Calculations on the (211) surface of OsSi (Pm-3m) with PBE yield a WF of 4.74 eV.
Calculations on the (110) surface plane of NaHf4OsBi2 intermetallic (I4/mcm) with r2SCAN yield a WF of 3.35 eV.
Calculations on the (100) surface plane of niobium beryllium arsenide Nb4BeAs (P4/mcc) with r2SCAN yield a WF of 4.35 eV.
Calculations on the (111) surface plane of rhodium platinum germanide RhPtGe (Pnma) with r2SCAN yield a WF of 4.96 eV.
Calculations on the (001) surface plane of SrIrGa intermetallic (P4/nmm) with r2SCAN yield a WF of 2.30 eV.
Calculations on the (110) surface plane of cubic LaH2 with PBE yield a WF of 1.83 eV.
Calculations on the (112) surface plane of iridium silicide Ir2Si (Pnma) with r2SCAN yield a WF of 4.97 eV.
With r2SCAN, we obtain for the (20-1) surface of TaP2 (C2/m) a WF of 5.32 eV.
Calculations on the (001) surface of Zr2Si2AsTe (I4/mmm) with r2SCAN yield a WF of 4.92 eV.
Calculations on the (10-11) surface plane of AlB2-type ScB2 (P6/mmm) with PBE yield a WF of 3.69 eV. In experiments on ScB2 (P6/mmm), the work function is 2.9 eV (Richardson constant 4.6 A/cm2K2).
With r2SCAN, we obtain for the (10-10) surface plane of Zr5SiSb3 (P6_3/mcm) a WF of 4.14 eV.
With r2SCAN, we obtain for the (0001) surface of Ti3As4Se2S4 (P-3m1) a WF of 5.60 eV.
Calculations on the (110) surface plane of B2 CoAl (without spin polarization) with PBE yield a WF of 4.85 eV.
With r2SCAN, we obtain for the (0001) surface of SrHfS2 (P63/mmc) a WF of 3.05 eV.
Calculations on the (110) surface plane of platinum oxide Pt3O4 (Pm-3n) with r2SCAN+rVV10 yield a WF of 6.12 eV.
With PBE, we obtain for the (110) surface plane of LaAg2In intermetallic (Fm-3m) a WF of 3.45 eV.
With r2SCAN, we obtain for the (101) surface plane of scandium rhodium germanide ScRhGe (Pnma) a WF of 3.49 eV.
With r2SCAN, we obtain for the (001) surface plane of Pt2CuGa intermetallic (P4/mmm) a WF of 4.17 eV.
Calculations on the (100) surface plane of WPt intermetallic (P4/mmm) with PBE yield a WF of 4.79 eV.
With r2SCAN, we obtain for the (101) surface plane of Nb5SiSb2 (I4/mcm) a WF of 4.23 eV.
Calculations on the (103) surface of YPdGe2 (Immm) with r2SCAN yield a WF of 4.02 eV.
With r2SCAN, we obtain for the (001) surface plane of BaPaOsIr intermetallic (Pmmn) a WF of 1.94 eV.
Calculations on the (100) surface plane of lithium tantalum tungsten oxide Li2Ta3WO12 (Cmm2) with r2SCAN yield a WF of 7.98 eV.
Calculations on the (210) surface of CaRhSi (P213) with r2SCAN yield a WF of 3.68 eV.